Simulation summary

crystal, system, theory, remark, result
amorphous 1:4:1 indium-gallium-zinc oxide, "O atom (bonded to 2 Ga and 1 Zn; 3.48 Å from the defect) at interstitial H (charge +1; as a hydroxyl; nearest metals Ga at 2.3 Å, Ga at 2.6 Å, In at 2.7 Å, Zn at 3.0 Å and Ga at 3.2 Å)", LAK on r2SCAN geometries, such values missed their lab check; a learned potential made the glass, ¹⁷O quadrupole coupling constant (C_Q) 4.54 MHz
amorphous 5:1:3 indium-gallium-zinc oxide, "O atom (bonded to 2 In and 1 Zn; 2.91 Å from the defect) at an O vacancy holding two H (charge 0; as two H on metals; the missing O was bonded to 2 In, 1 Ga and 1 Zn; nearest metals Zn at 2.1 Å, Ga at 2.1 Å, In at 2.2 Å, In at 2.3 Å and In at 3.4 Å)", r2SCAN, such values missed their lab check; a learned potential made the glass, ¹⁷O quadrupole coupling constant (C_Q) 4.90 MHz; ηQ 0.61
amorphous Ga-Zn oxide (Ga:Zn = 1:1), "O atom (bonded to 1 Ga and 2 Zn; 3.22 Å from the defect) at an O vacancy holding one H (charge -1; as H on metal; the missing O was bonded to 1 Ga and 3 Zn; nearest metals Zn at 1.7 Å, Zn at 1.9 Å, Ga at 2.2 Å, Zn at 2.6 Å and Ga at 3.2 Å)", r2SCAN, such values missed their lab check; a learned potential made the glass; metals trap two of the electrons, ¹⁷O quadrupole coupling constant (C_Q) 5.23 MHz; ηQ 0.66
amorphous 4:1:1 indium-gallium-zinc oxide, "O atom (bonded to 3 In and 1 Ga; 2.73 Å from the defect) at an O vacancy (charge +2; the missing O was bonded to 4 In; nearest metals In at 2.0 Å, In at 2.3 Å, In at 2.5 Å, In at 2.6 Å and In at 3.1 Å)", HSE06 on r2SCAN geometries, such values missed their lab check; a learned potential made the glass; includes a lasting rearrangement of the glass, ¹⁷O quadrupole coupling constant (C_Q) 4.05 MHz